First-principles data

r²SCAN on r²SCAN+rVV10 geometries run on α-cristobalite SiO2(101) with 4.9 single silanols per nm², adsorbed product of the step O-Zr(C5H5)(NMe2)2* + NH3 → O-Zr(C5H5)(NH2)(NMe2)* + HNMe2 (earlier: ZrCp(NMe2)3 binds at O-H and loses NMe2 as HNMe2), coverage 0.61 per nm² (remark: the product may have lower forms) finished: shift of the vacuum level by the adsorbate (relative to the adsorbate-free surface) = -0.70 eV
r²SCAN on r²SCAN+rVV10 geometries run on (0001)-oriented α-Al2O3 with its surface hydroxylated to 15.3 bridging OH per nm², adsorbed product of the step O-H* + O-AlEt2* → (O)2AlEt* + C2H6 (earlier: AlEt3 monomer binds at O-H and loses Et as C2H6), θ = 0.73 nm⁻² (remark: the product may have lower forms) finished: shift of the vacuum level by the adsorbate (relative to the adsorbate-free surface) = 0.37 eV
r²SCAN on r²SCAN+rVV10 geometries run on amorphous HfO2 with 6.7 OH per nm², intact adsorbed GaMe3, coverage 0.84 per nm² (remark: one small patch, and a learned potential made the glass) finished: shift of the vacuum level by the adsorbate (relative to the adsorbate-free surface) = 0.59 eV
r²SCAN on r²SCAN+rVV10 geometries run on β-Si3N4 (0001) with surface densities of 6.0 nm⁻² for NH2 and 6.0 nm⁻² for NH, adsorbed product of the step N-H* + Ti(NMe2)4 → N-Ti(NMe2)3* + HNMe2, θ = 0.67 nm⁻² (remark: the product may have lower forms) finished: shift of the vacuum level by the adsorbate (relative to the adsorbate-free surface) = -0.03 eV